Relaxed structures from a DFT study of the aqueous cleavage of the Si-N bond of Si(NHSiH3)F2-NHSiH3 (a cluster model of silicon nitride) by two HF; 3 further explicit waters, its parts already together

They can include metastable forms and fragments. Learned potentials proposed many of the starting structures.

The reactants' complex (4 F, 16 H, 2 N, 3 O and 3 Si atoms, singlet), relaxed in B3LYP-D4 in a continuum of water:
28
pbc="F F F"
F -2.788 0.114 -2.271
Si -1.397 -0.263 -1.556
F -0.976 -1.622 -2.311
N -0.165 0.867 -1.884
Si 0.107 2.408 -1.079
N -1.696 -0.462 0.083
Si -3.145 -0.403 1.048
F 0.254 -1.244 2.187
F 3.375 0.683 0.543
O 1.589 0.716 2.495
O 1.313 -2.722 0.117
O 2.328 -0.612 -1.15
H 0.139 0.87 -2.865
H 1.463 2.871 -1.451
H -0.886 3.433 -1.486
H 0.009 2.188 0.379
H -0.866 -0.684 0.647
H -2.961 0.546 2.173
H -4.261 0.045 0.185
H -3.465 -1.737 1.616
H 0.89 -2.289 0.888
H 2.277 0.749 1.782
H 0.834 -0.386 2.322
H 1.036 1.503 2.361
H 1.967 -1.44 -0.715
H 0.581 -3.114 -0.385
H 1.531 -0.121 -1.449
H 2.913 0.105 -0.224

The products' complex (4 F, 16 H, 2 N, 3 O and 3 Si atoms, singlet), relaxed in B3LYP-D4 in a continuum of water:
28
pbc="F F F"
F 0.95 2.593 -0.943
Si 1.14 0.975 -0.496
F 2.084 1.421 0.874
N 1.454 -0.91 0.002
Si 0.646 -2.181 -0.975
N -2.631 0.473 -0.771
Si -2.576 0.705 -2.586
F 2.555 0.854 -1.429
F 0.214 0.422 -1.821
O 1.345 1.091 3.469
O -0.322 0.942 0.458
O 0.517 -1.445 2.755
H 2.469 -1.065 -0.005
H 1.148 -2.132 -2.361
H 1.01 -3.484 -0.368
H -0.813 -1.995 -0.884
H -2.89 -0.488 -0.512
H -1.896 1.985 -2.834
H -1.919 -0.475 -3.166
H -3.998 0.77 -2.986
H 1.683 1.29 2.57
H 1.167 -1.044 0.991
H -3.331 1.084 -0.329
H 2.12 1.144 4.049
H -1.693 0.68 -0.278
H 1.066 -2.114 3.189
H -0.319 1.486 1.256
H 0.82 -0.583 3.129

An intermediate (4 F, 16 H, 2 N, 3 O and 3 Si atoms, singlet), relaxed in B3LYP-D4 in a continuum of water:
28
pbc="F F F"
F 1.508 -2.175 0.354
Si 0.167 -1.49 -0.4
F -0.843 -2.735 0.117
N -1.375 -0.626 -1.21
Si -1.618 -0.851 -2.986
N -0.26 -0.552 1.261
Si 0.705 -0.976 2.731
F 1.087 -0.142 -0.884
F 0.488 -2.272 -1.855
O -1.376 2.244 -0.847
O 0.37 2.339 1.27
O 2.826 1.58 0.329
H -2.222 -0.946 -0.725
H -1.912 -2.269 -3.256
H -0.421 -0.356 -3.688
H -2.791 -0.018 -3.342
H -1.342 0.404 -1.037
H 0.57 -2.42 2.991
H 2.097 -0.547 2.517
H 0.104 -0.205 3.845
H -0.734 2.387 -0.111
H 3.364 1.138 1.003
H -1.254 -0.706 1.473
H 2.344 0.857 -0.122
H 0.347 2.965 2.009
H -0.979 2.681 -1.615
H -0.173 0.474 1.143
H 1.322 2.213 1.035

An intermediate (4 F, 16 H, 2 N, 3 O and 3 Si atoms, singlet), relaxed in B3LYP-D4 in a continuum of water:
28
pbc="F F F"
F 0.807 1.24 -2.421
Si 0.318 1.675 -0.92
F -0.611 2.936 -1.547
N 1.509 0.28 -0.229
Si 3.289 0.497 -0.403
N -1.035 0.963 -0.162
Si -2.678 1.521 -0.191
F 1.03 -0.127 2.599
F 1.328 2.756 -0.206
O 0.5 -2.189 -1.4
O -1.139 -1.182 2.691
O -1.612 -2.437 0.384
H 1.312 0.155 0.781
H 3.905 -0.849 -0.392
H 3.567 1.184 -1.678
H 3.751 1.29 0.753
H -0.903 0.091 0.347
H -3.249 1.569 -1.561
H -2.837 2.866 0.417
H -3.464 0.547 0.609
H -1.33 -1.646 1.823
H -1.835 -0.513 2.789
H -2.392 -2.066 -0.056
H 0.235 -2.079 -2.327
H 1.217 -0.615 -0.667
H -0.881 -2.347 -0.272
H 1.095 -2.955 -1.399
H 0.105 -0.564 2.638

An intermediate (4 F, 16 H, 2 N, 3 O and 3 Si atoms, singlet), relaxed in B3LYP-D4 in a continuum of water:
28
pbc="F F F"
F -1.91 -0.106 0.32
Si -0.468 -0.822 -0.202
F 0.975 -1.511 -0.745
N -1.161 -0.805 -2.027
Si -0.033 -1.273 -3.362
N 0.183 -0.912 1.615
Si -0.716 -0.022 2.901
F -1.146 -2.361 -0.011
F 2.516 1.316 -0.599
O -1.09 3.07 0.027
O 2.953 -0.01 1.716
O 0.239 0.76 -0.447
H -1.99 -1.412 -2.053
H -0.779 -1.075 -4.626
H 0.309 -2.696 -3.192
H 1.136 -0.378 -3.317
H -1.528 0.138 -2.209
H -0.812 1.395 2.506
H 0.087 -0.15 4.139
H -2.033 -0.658 3.083
H -1.384 3.082 0.952
H -0.309 1.564 -0.264
H 0.231 -1.906 1.869
H 3.086 0.625 2.436
H 1.177 -0.595 1.632
H -1.909 3.158 -0.488
H 2.923 0.536 0.898
H 1.455 1.046 -0.55

An intermediate (4 F, 16 H, 2 N, 3 O and 3 Si atoms, singlet), relaxed in B3LYP-D4 in a continuum of water:
28
pbc="F F F"
F 0.814 1.41 0.399
Si -0.529 0.475 0.577
F 0.194 -0.225 1.993
N -1.857 1.048 1.496
Si -2.152 0.835 3.188
N -0.46 -1.085 -0.25
Si -1.46 -1.474 -1.641
F -1.149 1.196 -0.891
F 2.63 0.621 -2.449
O 2.122 -1.361 -0.871
O 0.649 1.92 -2.746
O 2.812 -1.04 1.567
H -2.569 1.566 0.982
H -2.266 -0.593 3.581
H -1.108 1.454 4.044
H -3.447 1.5 3.487
H -0.416 -1.86 0.417
H -0.906 -0.855 -2.866
H -1.415 -2.95 -1.79
H -2.874 -1.06 -1.477
H 1.753 1.183 -2.584
H 2.388 -0.6 -1.468
H 2.539 -1.222 0.062
H 1.099 -1.261 -0.705
H 0.249 1.738 -3.612
H -0.035 1.675 -2.076
H 3.447 -0.329 1.748
H 1.947 -0.705 1.886

An intermediate (4 F, 16 H, 2 N, 3 O and 3 Si atoms, singlet), relaxed in B3LYP-D4 in a continuum of water:
28
pbc="F F F"
F -0.241 -0.448 -1.453
Si -1.433 -0.743 -0.237
F -2.524 -1.084 1.017
N -2.48 0.384 -0.975
Si -2.192 1.36 -2.381
N -0.186 -0.206 1.019
Si -0.727 0.201 2.703
F -1.322 -2.341 -0.572
F 3.433 1.04 -0.871
O 1.907 -2.2 1.207
O 2.396 -1.093 -1.242
O 1.125 2.153 0.161
H -3.382 0.516 -0.521
H -1.033 2.275 -2.21
H -3.411 2.183 -2.583
H -1.961 0.556 -3.606
H 0.552 -0.944 1.085
H -1.834 1.168 2.604
H 0.453 0.822 3.342
H -1.095 -1.045 3.398
H 0.624 2.51 -0.59
H 3.007 0.11 -1.032
H 2.561 -2.081 1.914
H 1.659 -3.138 1.24
H 1.461 -0.887 -1.461
H 2.333 -1.561 -0.372
H 0.33 0.628 0.638
H 1.979 1.865 -0.224

An intermediate (4 F, 16 H, 2 N, 3 O and 3 Si atoms, singlet), relaxed in B3LYP-D4 in a continuum of water:
28
pbc="F F F"
F 2.019 -2.301 0.632
Si 1.185 -1.001 0.136
F 1.803 -1.149 -1.412
N -0.492 -1.283 -0.526
Si -0.997 -2.994 -0.899
N 1.898 0.672 0.244
Si 2.269 1.406 1.867
F 0.54 -0.793 1.671
F 0.214 2.204 -0.86
O -1.796 2.384 0.803
O -0.852 0.565 -2.606
O -2.556 -0.213 1.017
H -0.606 -0.709 -1.407
H -0.962 -3.721 0.383
H -2.361 -2.9 -1.453
H -0.031 -3.533 -1.872
H -1.222 -0.891 0.132
H 3.151 2.553 1.567
H 2.969 0.401 2.689
H 0.997 1.851 2.459
H -1.043 2.361 0.153
H 2.717 0.732 -0.376
H 1.17 1.356 -0.25
H -2.327 0.753 0.982
H -0.266 0.472 -3.372
H -2.47 2.948 0.395
H -0.445 1.28 -2.049
H -2.508 -0.451 1.955

An intermediate (4 F, 16 H, 2 N, 3 O and 3 Si atoms, singlet), relaxed in B3LYP-D4 in a continuum of water:
28
pbc="F F F"
F 0.928 0.959 -0.81
Si 0.078 0.796 0.637
F -0.188 2.445 0.74
N -1.559 0.58 -0.343
Si -1.673 1.283 -2.006
N 1.722 1.013 1.636
Si 3.272 1.227 0.716
F -0.728 0.489 2.073
F -2.272 -2.025 -0.873
O 0.158 -2.211 -1.709
O 0.456 -0.991 0.545
O -1.321 -2.643 1.426
H -2.302 0.983 0.241
H -3.108 1.253 -2.368
H -1.178 2.671 -1.985
H -0.896 0.422 -2.914
H 1.592 1.813 2.269
H 4.339 1.341 1.735
H 3.476 0.027 -0.113
H 3.165 2.473 -0.062
H 1.815 0.205 2.266
H -0.181 -1.606 1.051
H -1.822 -2.476 0.57
H -0.828 -2.2 -1.522
H -1.832 -0.432 -0.442
H 0.508 -1.402 -0.387
H -1.897 -2.322 2.137
H 0.278 -1.675 -2.508
